Calculated properties

formula, case, functional, remark, C_Q(¹⁷O) [MHz]
amorphous In-Ga-Zn oxide (In:Ga:Zn = 2:1:2), "O atom (bonded to 1 Ga and 2 Zn; 2.87 Å from the defect) at two interstitial H from a split H2 (charge 0; as one H on metal and a hydroxyl; the metals nearest to either H are Zn at 1.6 Å, In at 2.7 Å, In at 2.8 Å, Zn at 2.8 Å and In at 3.1 Å)", HSE06 on r2SCAN geometries, such values missed their lab check; a learned potential made the glass, 4.78